First-principles data

rev-vdW-DF2 predicts that the reaction Rh(CH2CHCHCH2)(Cp)* + O* → Rh(Cp)* + CH2CHCHCH2O* on Rh(111) (remark: DFT didn't follow the whole path) has a d(Rh–C) at the transition state for the bond being cleaved of 3.20 Å, a transition-state C–O distance for the bond being formed of 2.02 Å, a rigid-slab imaginary frequency at the first-order saddle point, given as a positive number of 448 cm⁻¹, a q$_{ads}$(TS), net Bader charge of -0.74 e and a ZPE(TS) − ZPE(reactant state) of -0.11 eV.
rev-vdW-DF2 gives the formation of Rh(CH$_2$CHCH$_2$)* and CH$_3$CHCH$_2$* from Rh(CH$_2$CHCH$_2$)$_2$* and H* on the Si-terminated (011) facet of MnP-type RhSi (b < a < c setting) (remark: the saddle is only one stage's, and another may be higher; DFT didn't follow the whole path) a d(Rh–C) at the transition state for the bond being cleaved of 3.02 Å, a transition-state C–H distance for the bond being formed of 1.10 Å, a rigid-slab imaginary frequency at the first-order saddle point, given as a positive number of 109 cm⁻¹, a q$_{ads}$(TS), net Bader charge of -1.21 e and a ZPE(TS) − ZPE(reactant state) of 0.01 eV.
rev-vdW-DF2 predicts that breakdown of Rh(CH$_2$CHCH$_2$)$_2$(CH$_2$CHCH) already adsorbed on Al/Rh-terminated RhAl(110) into Rh(CH$_2$CHCH$_2$)$_2$* and CH$_2$CHCH* has a d(Rh–C) at the transition state for the bond being cleaved of 2.98 Å, a rigid-slab imaginary frequency at the first-order saddle point, given as a positive number of 44 cm⁻¹, a q$_{ads}$(TS), net Bader charge of -2.27 e and a ZPE(TS) − ZPE(reactant state) of -0.08 eV.